Calculated properties

[r²SCAN+D3(BJ)] ScMo5 (space group C2/m), at 12 GPa: average volume per atom = 15.2 Å3/atom